Compound; Symmetry; System; Functional; Formation energy per atom [eV atom⁻¹]
Ti2V7Fe; P4/mmm, tetragonal; -; r²SCAN; -0.04
K3Li(NO3)4; R3m; no spin; r2SCANh; -0.99
NbSb; P63/mmc, hexagonal; -; PBE; -0.14
BaGeN2; Cmce, orthorhombic; -; r2SCAN+rVV10; -0.76
LuThPt2; Pnma, orthorhombic; -; r²SCAN; -1.37
TbMg7; R-3m, rhombohedral; -; PBE; -0.03
K3InBr4; Pm-3m; -; r²SCAN; -1.67
LiNd2RuO6; P21/c; -; r²SCAN; -2.67
LaRuAuP2; P4/nmm; -; r²SCAN; -0.94
LaBiS3; Cmcm; -; HSE06+D3; -1.46
Sc3Co2Sn; P-4m2, tetragonal; -; r²SCAN; -0.10
CsNiCl3; P63/mmc; -; r2SCAN+U+rVV10; -1.61
V2IrB6; P-6m2; -; PBE; -0.48
SOF2; P212121; -; r2SCAN+D4; -1.63
Li2VF5; C2/c, monoclinic; -; r2SCAN+U; -3.20
NaBeF3; Pbcm, orthorhombic; -; r2SCAN+rVV10; -3.34